Computed values

According to r2SCAN+rVV10, ScO(OH) (space group Pmn21) has a total magnetic moment per atom of 0.00 μB/atom.
According to r²SCAN, Li₂AgSn (space group F4̄3m) has a total magnetic moment per atom of 0.00 μB/atom.
According to r²SCAN, KBa4Zn2Al3Bi (space group Amm2) has a total magnetic moment per atom of 0.00 μB/atom.
According to r²SCAN, strontium metatantalate (SrTa₂O₆) (space group P3̄1m) has a total magnetic moment per atom of 0.00 μB/atom.